Computed values

Within PET-OMat-S (machine-learned potential), the orthorhombic HfTiN(100) surface (space group Pmn21) (6.2 Å thick film) is found to have a γ_surf of 2.25 J/m².
the orthorhombic Mn2GaB(010) surface (space group Pmn21) (12.9 Å thick film) was studied in DFT-PBEsol, where its γ_surf equals 1.75 J/m².
The (101) surface of beta-BaZn2As2 (space group I4/mmm) (3.9 Å film) was studied in DFT-PBEsol, where its γ_surf equals 0.63 J/m².
Within EAM (force field), the tetragonal PtCuAl4(100) surface (space group I422) (12.3 Å thick film) is found to have a γ_surf of 1.25 J/m².
Within r²SCAN+rVV10, the (100) surface of TiNbO4 (space group I-4m2) (5.9 Å film) (remark: doubtful: it includes the strain energy of another functional's geometry) is found to have a γ_surf of 1.07 J/m².
the tetragonal YCuAs2(100) surface (space group P4/nmm) (3.9 Å thick film) was studied in PET-OMat-S (machine-learned potential), where its γ_surf equals 0.89 J/m².
Within PW91, the (101) surface of L10 NiFe (space group P4/mmm) (10.1 Å film) (remark: doubtful: it includes the strain energy of another functional's geometry) is found to have a γ_surf of 2.34 J/m².
The (110) surface of Cu2InAl3 (space group Fmm2) (4.4 Å film) was studied in DFT-PBE, where its γ_surf equals 0.87 J/m².
Within PET-MAD-S 1.6 (machine-learned potential), the orthorhombic ordered Ta0.5Nb0.5P(100) surface (space group Imm2) (10.0 Å thick film) is found to have a γ_surf of 2.74 J/m².
A (11-20) slab of rhombohedral silver cobalt oxide (AgCoO2) (space group R-3m) (4.3 Å thick film) was studied in DFT-r2SCAN (remark: doubtful: it includes the strain energy of another functional's geometry), where its γ_surf equals 1.77 J/m².
the cubic Fe3Sn(110) surface (space group Fm-3m) (4.2 Å thick film) was studied in DFT-PBEsol, where its γ_surf equals 1.63 J/m².
the hexagonal close-packed palladium(0001) surface (11.4 Å thick film) was studied in PET-OMAD-S (machine-learned potential), where its γ_surf equals 1.46 J/m². Experimentally, Pd (fcc, Fm-3m) has a mean surface energy of 2.1 J/m².
The (100) surface of AgIn (space group C2/m) (12.2 Å film) was studied in DFT-PBEsol (remark: doubtful: it includes the strain energy of another functional's geometry), where its γ_surf equals 0.72 J/m².
Within MACE-MPA-0 (machine-learned potential), the tetragonal thallium indium diselenide(101) surface (10.4 Å thick film) is found to have a γ_surf of 0.31 J/m².
Within PBE+D3, a (001) slab of tetragonal germanium dioxide (GeO2) (space group I41/amd) (6.8 Å thick film) is found to have a γ_surf of 1.95 J/m².
Within DFT-PBEsol, the orthorhombic nickel germanide(100) surface (10.6 Å thick film) is found to have a γ_surf of 2.04 J/m².
Within r²SCAN+rVV10, the (100) surface of WGe2 (space group I4/mmm) (5.0 Å film) (remark: doubtful: it includes the strain energy of another functional's geometry) is found to have a γ_surf of 2.02 J/m².
The (11-20) surface of wurtzite CdTe (space group P63mc) (11.7 Å film) was studied in DFT-PBE, where its γ_surf equals 0.18 J/m².
Within BLYP, the (110) surface of HfTiN2 (space group P4/mmm) (8.8 Å film) (remark: doubtful: it includes the strain energy of another functional's geometry) is found to have a γ_surf of 0.93 J/m².
the trigonal TiMoN(11-20) surface (space group P3m1) (6.0 Å thick film) was studied in PET-OMat-S (machine-learned potential), where its γ_surf equals 2.51 J/m².
Within DFT-r2SCAN, the orthorhombic HfNb3N4(100) surface (space group Imm2) (7.5 Å thick film) (remark: doubtful: it includes the strain energy of another functional's geometry) is found to have a γ_surf of 2.66 J/m².
the rhombohedral ordered GaP0.6As0.4(11-20) surface (space group R3m) (5.9 Å thick film) was studied in MACE-MPA-0 (machine-learned potential), where its γ_surf equals 0.66 J/m².
the epsilon-tantalum nitride(10-10) surface (space group P-62m) (7.5 Å thick film) was studied in DFT-PBE, where its γ_surf equals 2.67 J/m².
the orthorhombic FeNiB2(100) surface (space group Pmn21) (9.2 Å thick film) was studied in RPBE (remark: doubtful: it includes the strain energy of another functional's geometry), where its γ_surf equals 2.86 J/m².
the monoclinic Nb6C5(110) surface (space group C2/m) (4.5 Å thick film) was studied in PET-OMAD-S (machine-learned potential), where its γ_surf equals 2.85 J/m².
The (11-20) surface of SnCSi6 (space group R3m) (7.5 Å film) was studied in DFT-PBEsol (remark: doubtful: it includes the strain energy of another functional's geometry), where its γ_surf equals 0.89 J/m².
Within DFT-PBE, the monoclinic ScLuO3(001) surface (space group C2/m) (5.9 Å thick film) is found to have a γ_surf of 0.89 J/m².
Within DFT (LDA), the orthorhombic perovskite sodium magnesium fluoride(001) surface (5.4 Å thick film) (remark: doubtful: it includes the strain energy of another functional's geometry) is found to have a γ_surf of 0.90 J/m².
the orthorhombic ordered Si0.5Ge0.5O2(110) surface (space group C2221) (10.0 Å thick film) was studied in SevenNet-0+D3(BJ) (machine-learned potential) (remark: doubtful: the cells may differ in a second way, such as a distortion that only some of them made, so their differences needn't come from the stated change), where its γ_surf equals 1.21 J/m².
the B1 hafnium nitride(001) surface (11.4 Å thick film) was studied in DFT-r2SCAN (remark: doubtful: it includes the strain energy of another functional's geometry), where its γ_surf equals 1.64 J/m².
The (001) surface of Co2GeSi (space group P21) (13.5 Å film) was studied in AM05 (remark: doubtful: it includes the strain energy of another functional's geometry), where its γ_surf equals 2.35 J/m².
the orthorhombic ordered Ga0.5Al0.5As(100) surface (space group Pmn21) (8.0 Å thick film) was studied in SevenNet-l3i5 (machine-learned potential), where its γ_surf equals 0.61 J/m².